Computed values

According to r²SCAN+rVV10, the band of the Si-O stretch of OH bonded to Si (mixed with the motion of the slab's own bonds; the higher in wavenumber of 2 such; one mode per cell) at the reacting site after the step O-SiH2I* + H2O → O-SiH2(OH)* + HI (earlier: SiH2I2 binds at O-H and loses I as HI) on α-cristobalite SiO2(101) with 4.9 single silanols per nm² (1.6 nm² cell) (remark: not checked against measurements; the product may have lower forms) has an I_IR per cell (E ⊥ surface) of 110 km/mol.
According to rev-vdW-DF2, the band of the scissor of SiH2 bonded to Cl and Si (one mode per cell) at the reacting site after the step SiH2Cl2(g) → SiH2Cl* + Cl* (at the two atoms of one dimer (bare Si and bare Si)) on otherwise H-covered Si(001)-2×1 (2.4 nm² cell) (remark: not checked against measurements; the product may have lower forms) has an I_IR per cell (E ⊥ surface) of 9.9 km/mol.